compound	space group	system	method	remark	result
Al	Fm-3m	free-standing 1.15 nm thick (111) film, 5 atomic layers, with 7.3 H atoms/nm² adsorbed in an ordered layer on the top face	RPBE on rescaled r2SCAN geometries	this method missed its lab check on elements' work functions	work function Φ averaged over both faces 3.92 eV
initially bare W(110), after adsorbing 10.6 O per nm²	-	0.85 nm² cell	rev-vdW-DF2//r2SCAN+rVV10	r2SCAN+rVV10 missed its lab check on level shifts	Φ 5.79 eV; shift in work function (ΔΦ) caused by the surface modification 0.79 eV
CH<sub>3</sub>-covered Co/Si-terminated CoSi(100)	-	1.17 nm² surface supercell	rev-vdW-DF2	the surface itself rearranges	φ (coverage 11.1 nm⁻²) 4.39 eV; Δq<sub>Bader</sub> per adsorbate (mean, negative for electron gain) at 11.1 nm⁻² -0.47 e; φ (coverage 11.9 nm⁻²) 4.41 eV; Δq<sub>Bader</sub> per adsorbate (mean, negative for electron gain) at 11.9 nm⁻² -0.48 e
atomic I adlayer on Al/Ir-terminated IrAl(110)	-	1.02 nm² surface supercell	rev-vdW-DF2	-	φ (coverage 1.0 nm⁻²) 4.98 eV; Δq<sub>Bader</sub> per adsorbate (mean, negative for electron gain) at 1.0 nm⁻² -0.21 e; φ (coverage 2.0 nm⁻²) 4.85 eV; Δq<sub>Bader</sub> per adsorbate (mean, negative for electron gain) at 2.0 nm⁻² -0.24 e; φ (coverage 2.9 nm⁻²) 4.66 eV; Δq<sub>Bader</sub> per adsorbate (mean, negative for electron gain) at 2.9 nm⁻² -0.24 e
(CH<sub>3</sub>)<sub>3</sub>CN(ads) on Mo(111)	-	1.55 nm² surface supercell	rev-vdW-DF2	-	φ (coverage 4.5 nm⁻²) 2.98 eV; Δq<sub>Bader</sub> per adsorbate (mean, negative for electron gain) at 4.5 nm⁻² -0.91 e
RuAl	Pm-3m	free-standing 0.75 nm thick (100) film, 5 atomic layers, both faces Al-terminated, with 5.6 O atoms/nm² adsorbed in an ordered layer on the top face	PBEsol on rescaled r2SCAN geometries	this method missed its lab check on elements' work functions	work function Φ averaged over both faces 3.93 eV
pseudomorphic Al on 1L-MoS<sub>2</sub>	-	3 atomic layers	r2SCAN+rVV10	-	Φ 4.60 eV; shortest distance between the first layer and substrate S atoms 2.51 Å; QTAIM (Bader) charge per atom of the first layer 0.24 e; magnitude of the topmost atomic layer's Hirshfeld magnetic moment per atom (spin only) 0.00 Bohr magnetons
NH<sub>3</sub>(ads) on Co(0001)	-	0.85 nm² surface supercell	rev-vdW-DF2	-	φ (coverage 1.2 nm⁻²) 4.18 eV; Δq<sub>Bader</sub> per adsorbate (mean, negative for electron gain) at 1.2 nm⁻² 0.10 e; φ (coverage 2.4 nm⁻²) 3.43 eV; Δq<sub>Bader</sub> per adsorbate (mean, negative for electron gain) at 2.4 nm⁻² 0.07 e; φ (coverage 3.5 nm⁻²) 2.92 eV; Δq<sub>Bader</sub> per adsorbate (mean, negative for electron gain) at 3.5 nm⁻² 0.04 e